{"formula": "LaYMn4Ge4", "sg": "P4/mmm", "case": "(001) surface, ending in Ge over 2 Mn and, on the other side, ending in La over Ge", "xc": "r2SCAN", "average surface energy [J m-2]": 1.46, "mean tensile surface stress τ (in-plane average) [N/m]": 0.4}
{"formula": "YCo3B2", "sg": "P6/mmm", "case": "(0001) surface, ending in YB2 over 3 Co and, on the other side, ending in 3 Co over YB2", "xc": "r2SCAN", "average surface energy [J m-2]": 2.58, "mean tensile surface stress τ (in-plane average) [N/m]": 1.6}
{"formula": "rhombohedral Sc₈C₄N(0001) surface", "sg": "#166", "case": "terminated by 3 Sc over Sc and, on the other side, terminated by N over 3 Sc", "xc": "r2SCAN", "average surface energy [J m-2]": 1.42, "mean tensile surface stress τ (in-plane average) [N/m]": -1.1}
{"formula": "tetragonal Mg₂CrRh₅B₂(001) surface", "sg": "#127", "case": "terminated by Mg₂CrB₂ over 5 Rh and, on the other side, terminated by 5 Rh over Mg₂CrB₂", "xc": "r2SCAN", "average surface energy [J m-2]": 2.39, "mean tensile surface stress τ (in-plane average) [N/m]": 1.9}
{"formula": "orthorhombic LaMg₄Pd(100) surface", "sg": "#51", "case": "terminated by Mg over Mg and LaMgPd and, on the other side, terminated by Mg over LaMgPd", "xc": "r2SCAN", "average surface energy [J m-2]": 0.98, "mean tensile surface stress τ (in-plane average) [N/m]": 0.5}
{"formula": "trigonal LaZrNi₂Ge₂(0001) surface", "sg": "#164", "case": "terminated by Ge over Ni and, on the other side, terminated by La over Ge", "xc": "r2SCAN", "average surface energy [J m-2]": 1.43, "mean tensile surface stress τ (in-plane average) [N/m]": 0.5}
{"formula": "tetragonal Mg₅Rh₄Au(100) surface", "sg": "#123", "case": "terminated by 5 Mg over Rh₄Au and, on the other side, terminated by Rh₄Au over 5 Mg", "xc": "r2SCAN", "average surface energy [J m-2]": 1.78, "mean tensile surface stress τ (in-plane average) [N/m]": 0.8}
{"formula": "alpha-BaAl₂Ge₂(101) surface", "case": "terminated by Ba (out of BaAl) over Al and, on the other side, terminated by Ge over Al (out of BaAl) and BaAl", "xc": "r2SCAN", "average surface energy [J m-2]": 0.82, "mean tensile surface stress τ (in-plane average) [N/m]": 0.8}
{"formula": "tetragonal CdAs₂(211) surface", "sg": "#98", "case": "terminated by As over CdAs and, on the other side, terminated by Cd over As", "xc": "r2SCAN+rVV10", "average surface energy [J m-2]": 0.67, "mean tensile surface stress τ (in-plane average) [N/m]": 0.7}
{"formula": "tetragonal AgGaGeO₄(112) surface", "sg": "#82", "case": "terminated by half a layer of O over AgGaGe and, on the other side, terminated by half a layer of O over 2 O and AgGaGe", "xc": "r2SCAN", "average surface energy [J m-2]": 1.00, "energy of occupied surface states above the valence band maximum [eV]": 0.40, "mean tensile surface stress τ (in-plane average) [N/m]": -0.2}
{"formula": "Ni7Ir", "sg": "Fm-3m", "case": "(110) surface, ending in 4 Ni over Ni3Ir and, on the other side, ending in Ni3Ir over 4 Ni", "xc": "r2SCAN", "average surface energy [J m-2]": 2.50, "mean tensile surface stress τ (in-plane average) [N/m]": 1.9}
{"formula": "CaW2O6", "sg": "Pmn21", "case": "(001) surface, ending in 2 O over O", "xc": "r2SCAN", "average surface energy [J m-2]": 1.51, "mean tensile surface stress τ (in-plane average) [N/m]": 0.5}
{"formula": "cubic Y₂Ni₂O₇(331) surface", "sg": "#227", "case": "terminated by O over O and Y₃NiO₄ and, on the other side, terminated by 2 O over O", "xc": "r2SCAN+U", "average surface energy [J m-2]": 1.49, "mean tensile surface stress τ (in-plane average) [N/m]": 1.4}
{"formula": "monoclinic Cu₂ZnSnTe₃Se(010) surface", "sg": "#8", "case": "terminated by CuTe over CuTe and, on the other side, terminated by ZnSnTeSe over CuTe", "xc": "r2SCAN+rVV10", "average surface energy [J m-2]": 0.51, "mean tensile surface stress τ (in-plane average) [N/m]": 0.8}
{"formula": "Pr2AlGe6", "sg": "C2/m", "case": "(110) surface, ending in 2 Ge over 2 Ge and, on the other side, ending in Ge over Pr", "xc": "r2SCAN", "average surface energy [J m-2]": 0.92, "mean tensile surface stress τ (in-plane average) [N/m]": 1.2}
{"formula": "YIr2B2", "sg": "Fddd", "case": "(001) surface, ending in YB2 over 2 Ir and, on the other side, ending in 2 Ir over YB2", "xc": "r2SCAN", "average surface energy [J m-2]": 2.16, "mean tensile surface stress τ (in-plane average) [N/m]": 3.0}
{"formula": "Ba6TeSe2S3", "sg": "C2/m", "case": "(100) surface, ending in Ba2TeS over BaSeS and, on the other side, ending in BaSeS over Ba", "xc": "r2SCAN+rVV10", "average surface energy [J m-2]": 0.42, "energy of occupied surface states above the valence band maximum [eV]": 0.33, "mean tensile surface stress τ (in-plane average) [N/m]": 0.6}
{"formula": "triclinic ZnVSF₅(001) surface", "sg": "#2", "case": "terminated by Zn over 2 F and, on the other side, terminated by S over S", "xc": "r2SCAN", "average surface energy [J m-2]": 0.25, "mean tensile surface stress τ (in-plane average) [N/m]": -0.7}
{"formula": "NdMnB4", "sg": "Pbam", "case": "(100) surface, ending in B (out of NdMnB) over B, NdMn (out of NdMnB) and B", "xc": "r2SCAN", "average surface energy [J m-2]": 2.52, "mean tensile surface stress τ (in-plane average) [N/m]": 1.3}
{"formula": "Nb3VSn2C2", "sg": "P3m1", "case": "(0001) surface, ending in Sn over Nb, C, Nb, Sn and V and, on the other side, ending in Nb over C and V", "xc": "r2SCAN", "average surface energy [J m-2]": 1.74, "mean tensile surface stress τ (in-plane average) [N/m]": 3.2}
{"formula": "tetragonal La₂Rh₃IrGe₄(101) surface", "sg": "#115", "case": "terminated by 2 La over RhIr and, on the other side, terminated by 2 Rh over 2 Ge", "xc": "r2SCAN", "average surface energy [J m-2]": 1.49, "mean tensile surface stress τ (in-plane average) [N/m]": 1.2}
{"formula": "tetragonal SrRh₂P₂(001) surface", "sg": "#139", "case": "terminated by Sr over P and, on the other side, terminated by P over 2 Rh", "xc": "r2SCAN", "average surface energy [J m-2]": 0.84, "mean tensile surface stress τ (in-plane average) [N/m]": 0.6}
{"formula": "monoclinic La₃Ni₂In₃(201̄) surface", "sg": "#12", "case": "terminated by In over La and, on the other side, terminated by La over In", "xc": "r2SCAN", "average surface energy [J m-2]": 0.96, "mean tensile surface stress τ (in-plane average) [N/m]": 0.9}
{"formula": "La4Os6O19", "sg": "I23", "case": "(110) surface, ending in O over LaO3 and, on the other side, ending in O over Os", "xc": "r2SCAN", "average surface energy [J m-2]": 1.44, "mean tensile surface stress τ (in-plane average) [N/m]": 0.6}